DFT results

* fluorinated monoclinic HfO<sub>2</sub>(001) surface with 7.6 bridging F atoms per nm², F atom (in ClF2; bonded to Cl; F-Cl 1.71 Å) of reacted ClF3 (split into ClF2 (on O) and F (on Hf)), adsorbed at a surface density of 0.95 × 10¹⁴ per cm²: HSE06 ΔSCF on r2SCAN+rVV10 geometries (remark: its lab check passed, but had no case like this; one of several forms of this termination; the surface is metastable, as it has a lower form; other products may be lower) F 1s binding energy (referenced to the vacuum level of the adsorbate-free surface, calibrated to one measured line) 690.37 eV